Within r2SCAN-D4//ωB97X-D3(BJ), an intermediate of the gas-phase ligand exchange Ni(CH2CHCH2)Cp + SiH2I2 → NiCpI + SiH2ICH2CHCH2 (singlet, whose only reacting bonds are the old Ni-C and the new Ni-I) (remark: not checked against measurements) is found to have an enthalpy at 298 K relative to the separated reactants of 15.0 kJ/mol.

Within rev-vdW-DF2//r2SCAN+rVV10, the reaction NH3(g) → NH2* + H* (dissociative adsorption; NH2 goes to the B atom and H to the N atom) at two bonded surface atoms (bare B and bare N) on clean (10-10)-oriented GaN surface (1.32 nm² cell) (remark: not checked against measurements; the adsorbed state is at another site) is found to have an adsorption energy before reaction (negative if bound) of -1.58 eV.

Bi(Te) in cubic CdTe was studied in DD-RSH-CAM, where its distance from the Bi atom to its nearest neighbour, Cd (charge +1) equals 2.89 Å, its displacement of the Bi atom from the lattice site (charge +1) equals 0.09 Å, its distance from the Bi atom to its nearest neighbour, Cd (charge 0) equals 2.81 Å and its displacement of the Bi atom from the lattice site (charge 0) equals 0.02 Å.

the reactant complex of the gas-phase ligand exchange AlHCl2 + AlH3 → AlH2Cl + AlH2Cl (singlet) was studied in ωB97X-D3(BJ), where its Al-Cl distance (bond that the reaction breaks) equals 2.08 Å, its Al-Cl Mayer bond order (bond that the reaction breaks) equals 1.22, its Al-H distance (bond that the reaction breaks) equals 1.75 Å, its Al-H Mayer bond order (bond that the reaction breaks) equals 0.45, its Al-H distance (bond that the reaction forms) equals 1.71 Å and its Al-H Mayer bond order (bond that the reaction forms) equals 0.50.

Ar trapped at a vacancy in Ru (P63/mmc) was studied in r²SCAN (remark: not checked against measurements; the small cell strains the interstitial, raising its energy), where its log10 of the vacancies per host atom needed to trap half of the Ar (100 °C) equals -109.5, its log10 of the vacancies per host atom needed to trap half of the Ar (400 °C) equals -61.2 and its log10 of the vacancies per host atom needed to trap half of the Ar (800 °C) equals -38.8.

the second transition state in the aqueous cleavage of the Si-Si bond of SiF3-Si(OH)3 (a cluster model of silicon) by HF (3 further explicit waters, etchant at 1 mol/L, associative path; at this point: Si-Si breaks and H transfer) was studied in ωB97M-V/SMD//B3LYP-D4, where its Si-Si Wiberg bond order (bond to the leaving group) equals 0.07, its intrinsic atomic orbital charge on the central Si equals 2.05 e and its intrinsic atomic orbital charge on the leaving Si equals 0.91 e.

A Zn atom (bonded to 4 O; 3.92 Å from the defect) at interstitial H (charge +1; as a hydroxyl; nearest metals Zn at 2.3 Å, Zn at 2.3 Å, Zn at 2.5 Å, Zn at 2.6 Å and Zn at 2.6 Å) in amorphous Ga-Zn oxide (Ga:Zn = 1:5) was studied in r²SCAN (remark: such values missed their lab check; a learned potential made the glass), where its quadrupole coupling C_Q of ⁶⁷Zn equals 26.3 MHz and its field-gradient asymmetry η equals 0.76.

Within GGA-PBEsol, randomly placed Zn atoms on W sites in W (Im-3m) (6.0 per 100 lattice sites) is found to have a shortest distance from Zn to the nearest Zn of 2.63 Å, a shortest distance from Zn to the nearest W of 2.67 Å and a shortest distance from W to the nearest W of 2.65 Å.